Calculated properties

According to HSE06 hybrid DFT, a Na atom occupying a Ga lattice site (Na_Ga) in ZB GaAs (net spin 0 μB at charge 0 and 1 μB at charge -1) (remark: the spin is unsure; may be a broken-symmetry spin state; from an extrapolated curve; such values missed their lab check) has an E(q = 0, Req of q = -1) − E(q = 0, Req of q = 0) of 0.19 eV and a Huang–Rhys factor S for relaxation in charge state 0 from the geometry of charge state -1 of 20.